Computed values

| Compound | Symmetry | Case | Functional | Remark | Result |
|---|---|---|---|---|---|
| tetragonal CuGaRbN₂ | No. 115 | - | DFT-PBE | - | mean density of states in a window of roughly ±0.2 eV centred on EF 0.763 states/eV per atom |
| tetragonal Cu₃Pd₂ | No. 123 | shear strain of +3.38% between the [110] and [001] directions | DFT-PBE | doubtful | mean density of states in a window of roughly ±0.2 eV centred on EF 0.399 states/eV per atom |
| tetragonal CuCaO₂ | No. 123 | +3.6% biaxial strain in (001), no Poisson relaxation | DFT (LDA) | - | mean density of states in a window of roughly ±0.2 eV centred on EF 0.199 states/eV per atom; average Fermi velocity 6.076 10⁵ m/s; energy relative to the unstrained structure 42.16 meV/atom; mean biaxial stress (tension positive) 16.18 GPa |
| Mg2Co3O5 | Imm2 | - | DFT-PBEsol | - | mean density of states in a window of roughly ±0.2 eV centred on EF 0.639 states/eV per atom; spin polarization near the Fermi level -93.44 %; highest spin magnetic moment among all atomic sites 2.503 Bohr magnetons |
| hexagonal PbMg₃ | No. 194 | - | SCAN | - | mean density of states in a window of roughly ±0.2 eV centred on EF 0.408 states/eV per atom |
| δ-WN | P-6m2 | +3% biaxial strain in the (0001) plane | DFT-PBE | doubtful: the k-mesh, or the interpolation on it, may be too coarse | mean density of states in a window of roughly ±0.2 eV centred on EF 0.526 states/eV per atom |
| CaScFe4 | F-43m | - | DFT-PBEsol | - | mean density of states in a window of roughly ±0.2 eV centred on EF 0.858 states/eV per atom; spin polarization near the Fermi level -20.70 %; highest spin magnetic moment among all atomic sites 1.593 Bohr magnetons |
| hexagonal CuBaSb | No. 194 | pressure: 1 GPa | BLYP | - | mean density of states in a window of roughly ±0.2 eV centred on EF 0.108 states/eV per atom |
| hexagonal In₂CuCo | No. 187 | pressure: 6 GPa | DFT-PBEsol | - | mean density of states in a window of roughly ±0.2 eV centred on EF 0.669 states/eV per atom; spin polarization near the Fermi level -28.60 %; highest spin magnetic moment among all atomic sites 0.667 Bohr magnetons |
| rock-salt ScP | No. 225 | pressure: 8 GPa | DFT-PBEsol | - | mean density of states in a window of roughly ±0.2 eV centred on EF 0.133 states/eV per atom |
| orthorhombic Pb₃Si₂C₃ | No. 38 | - | DFT-PBE | - | mean density of states in a window of roughly ±0.2 eV centred on EF 0.419 states/eV per atom |
| cubic In₂PdLi | No. 225 | - | DFT-PBEsol | - | mean density of states in a window of roughly ±0.2 eV centred on EF 0.265 states/eV per atom; average Fermi velocity 10.36 10⁵ m/s |
| orthorhombic InSb | No. 59 | (100) plane strained biaxially by +1% | DFT (LDA) | - | mean density of states in a window of roughly ±0.2 eV centred on EF 0.647 states/eV per atom; average Fermi velocity 7.954 10⁵ m/s |
| cubic Co₄WNb | No. 216 | uniaxial strain ε = -2.25% along [110] | DFT-PBEsol | - | mean density of states in a window of roughly ±0.2 eV centred on EF 1.657 states/eV per atom; spin polarization near the Fermi level -5.90 %; highest spin magnetic moment among all atomic sites 0.167 Bohr magnetons; energy relative to the unstrained structure 6.913 meV/atom; uniaxial stress (+ tensile, − compressive) -8.454 GPa |
| A15 V₃Si | No. 223 | pressure: 12 GPa | DFT (r2SCAN) | - | mean density of states in a window of roughly ±0.2 eV centred on EF 1.407 states/eV per atom |
| hexagonal SnCu₂Ag | No. 187 | (0001) plane strained biaxially by +0.8% | rSCAN | - | mean density of states in a window of roughly ±0.2 eV centred on EF 0.397 states/eV per atom; average Fermi velocity 9.745 10⁵ m/s |
| AlBNP | P3m1 | - | rev-vdW-DF2 | - | mean density of states in a window of roughly ±0.2 eV centred on EF 0.134 states/eV per atom |
| hcp Cu | - | - | DFT-PBE | - | mean density of states in a window of roughly ±0.2 eV centred on EF 0.319 states/eV per atom; average Fermi velocity 9.648 10⁵ m/s |
| trigonal AlNbWC | No. 164 | - | DFT-PBE | - | mean density of states in a window of roughly ±0.2 eV centred on EF 0.415 states/eV per atom |
| trigonal Ga₃InN₃As | No. 156 | - | DFT (LDA) | - | mean density of states in a window of roughly ±0.2 eV centred on EF 0.118 states/eV per atom |
| cubic PbSi | No. 221 | - | DFT (r2SCAN) | - | mean density of states in a window of roughly ±0.2 eV centred on EF 0.583 states/eV per atom; average Fermi velocity 12.55 10⁵ m/s |
| rhombohedral Ga₄InN₃As₂ | No. 160 | - | DFT-PBEsol | - | mean density of states in a window of roughly ±0.2 eV centred on EF 0.108 states/eV per atom |
| orthorhombic NiPtFe₂ | No. 47 | (010) plane strained biaxially by +0.8% | WC | - | mean density of states in a window of roughly ±0.2 eV centred on EF 0.634 states/eV per atom; average Fermi velocity 3.969 10⁵ m/s; spin polarization near the Fermi level -42.21 %; highest spin magnetic moment among all atomic sites 2.663 Bohr magnetons |
| orthorhombic AlCuSe₂ | No. 38 | (001) plane strained biaxially by -1% | DFT (LDA) | - | mean density of states in a window of roughly ±0.2 eV centred on EF 0.191 states/eV per atom; average Fermi velocity 8.711 10⁵ m/s |
| ZrNb2N3 | P-3m1 | - | DFT-PBEsol | - | mean density of states in a window of roughly ±0.2 eV centred on EF 0.421 states/eV per atom |
| orthorhombic InAu₃ | No. 65 | - | PBEsol+SOC | doubtful | mean density of states in a window of roughly ±0.2 eV centred on EF 0.256 states/eV per atom; average Fermi velocity 11.64 10⁵ m/s |
| InAuO | Cmme | at 3 GPa | DFT (r2SCAN) | - | mean density of states in a window of roughly ±0.2 eV centred on EF 0.091 states/eV per atom |
| tetragonal Ba₂PTaO₆ | No. 123 | - | DFT (LDA) | - | mean density of states in a window of roughly ±0.2 eV centred on EF 0.056 states/eV per atom; G_Hill 95.08 GPa; Young's modulus (Voigt–Reuss–Hill average) 237.2 GPa; elastic stiffness constant C11 341.0 GPa; elastic stiffness constant C12 107.9 GPa; elastic stiffness constant C13 94.87 GPa |
| rhombohedral NiTe | No. 160 | - | DFT (LDA) | - | mean density of states in a window of roughly ±0.2 eV centred on EF 0.572 states/eV per atom |
| cubic SnSb | No. 225 | lattice parameters set to SnAs values | DFT-PBEsol | - | mean density of states in a window of roughly ±0.2 eV centred on EF 0.347 states/eV per atom; average Fermi velocity 15.48 10⁵ m/s |
| hexagonal Ni₅Lu | No. 191 | - | DFT (LDA) | - | mean density of states in a window of roughly ±0.2 eV centred on EF 1.281 states/eV per atom; highest spin magnetic moment among all atomic sites 0.000 Bohr magnetons |
| trigonal ReTaS₂Te₂ | No. 156 | (0001) plane strained biaxially by -1.5% | PBE+D3(BJ) | - | mean density of states in a window of roughly ±0.2 eV centred on EF 0.883 states/eV per atom; energy relative to the unstrained structure 3.829 meV/atom; mean biaxial stress (tension positive) -1.856 GPa |